First-principles data

Crystal & System & Method & Remark & C_Q(⁶⁷Zn) [MHz] \\
\hline
non-crystalline Ga-Zn oxide of metal composition Ga:Zn = 2:1 & Zn atom (bonded to 4 O; to 3 O without the defect; 2.97 Å from the defect) at interstitial H (charge -1; as H on metal; nearest metals Ga at 1.6 Å, Ga at 2.7 Å, Zn at 3.0 Å, Zn at 3.0 Å and Ga at 3.1 Å) & LAK on r2SCAN geometries & such values missed their lab check; a learned potential made the glass; usually not the lowest form at this charge & -7.4 \\
non-crystalline In-Zn oxide of metal composition In:Zn = 1:1 & Zn atom (bonded to 4 O; 3.73 Å from the defect) at interstitial H (charge -1; as H on metal; nearest metals Zn at 1.6 Å, Zn at 1.6 Å, In at 2.9 Å, In at 2.9 Å and In at 3.2 Å) & HSE06 on r2SCAN geometries & such values missed their lab check; a learned potential made the glass; usually not the lowest form at this charge; includes a lasting rearrangement of the glass & 11.3 \\